Computed values

Ba4SSe3 (space group #65), +2.4% (100) biaxial strain, out-of-plane dimension fixed | DFT (PBEsol) | energy difference ΔE with respect to the unstrained lattice: 11.35 meV atom⁻¹ | ⟨σ∥⟩ (tension positive): 2.094 GPa
MgZn3O4 (space group #121), under uniaxial strain of +1% in the [100] direction, other dimensions fixed | PET-OMat-S+D3(BJ) (machine-learned potential) | energy difference ΔE with respect to the unstrained lattice: 0.615 meV atom⁻¹ | σ (uniaxial, tension positive): 1.600 GPa
GaAlP2 (space group P-4m2), -2.4% biaxial strain in the (110) plane | DFT (PBEsol) | energy difference ΔE with respect to the unstrained lattice: 10.42 meV atom⁻¹ | ⟨σ∥⟩ (tension positive): -3.453 GPa
AlB2N2P (space group #119), under uniaxial strain of -1.5% in the [001] direction | MS2 | energy difference ΔE with respect to the unstrained lattice: 2.282 meV atom⁻¹ | σ (uniaxial, tension positive): -5.013 GPa
GeS2 (space group #152), +1.5% (0001) biaxial strain, out-of-plane dimension fixed | DFT (PBEsol) | energy difference ΔE with respect to the unstrained lattice: 1.879 meV atom⁻¹ | ⟨σ∥⟩ (tension positive): 0.861 GPa
Li2ClI (space group #122), under biaxial strain of +3% in the (001) plane | DFT (PBEsol) | energy difference ΔE with respect to the unstrained lattice: 2.054 meV atom⁻¹ | ⟨σ∥⟩ (tension positive): 0.406 GPa
BaMgZrSe4 (space group #125), under biaxial strain of +1.6% in the (001) plane | r2SCAN meta-GGA | energy difference ΔE with respect to the unstrained lattice: 2.602 meV atom⁻¹ | ⟨σ∥⟩ (tension positive): 0.778 GPa
3R graphite (C), -2.4% (0001) biaxial strain, out-of-plane dimension fixed | r²SCAN+rVV10 | energy difference ΔE with respect to the unstrained lattice: 43.47 meV atom⁻¹ | ⟨σ∥⟩ (tension positive): -34.75 GPa